Computed values

We ran r2SCAN on monoclinic Co2 Y5 (C2/c, No. 15) and found that its electrons per atom (filled shells, Y 4d) is 2.1, its band centre from the Fermi level (filled shells, Y 4d) is -1.39 eV, its electrons per atom (filled shells, Co 3d) is 8.0 and its band centre from the Fermi level (filled shells, Co 3d) is -1.64 eV.